HSE06 on r2SCAN geometries run on a-InGaZnO4 (low density, 5.24 g/cc), In atom (with a share of the trapped electrons; neighbours O at 2.05, 2.10, 2.15 and 2.22 Å; nearest metal In at 2.81 Å; 5.82 Å from the defect) at an O vacancy holding one H (charge -1; as H on metal; the missing O was bonded to 2 Ga and 1 Zn; nearest metals Ga at 1.8 Å, Zn at 2.0 Å, Ga at 2.8 Å, Zn at 3.1 Å and Zn at 3.6 Å) (remark: such values missed their lab check, which had only other elements; a learned potential made the glass; it may ionize in a larger cell; metals trap two of the electrons, and in HSE06 such forms are almost never as stable as charge +1; the sign means little, as η is near 1) finished: C_Q (e²qQ/h) of ¹¹⁵In = -195 MHz, asymmetry ηQ of the quadrupole coupling tensor = 0.95